Simulation summary

| Crystal | Space group | Method | Electronic DOS in a window of about ±0.4 eV centered on the Fermi energy [states/eV per atom] | E_mix (ref. Ta₂Nb₃Ni and Ta₂Mn₃Ni, both R3̄m) [meV atom⁻¹] |
|---|---|---|---|---|
| Ta₄Mn₅NbNi₂ | C2/m, monoclinic | DFT (r2SCAN) | 0.968 | 30.12 |